V_O with added H near the a-SiO2/a-InGaZnO4 interface, 0.7 Å from interface 2 on the amorphous InGaZnO4 side by HISS (remark: one site in one model; the glass itself may hold the carrier; the passivant doesn't stay bonded at the defect; includes a wider rearrangement of the stack; its depth differs with its charge; the same calculation in HSE06 missed its lab check) -> +3/+1 CTL referenced to the VBM of amorphous InGaZnO4 3.51 eV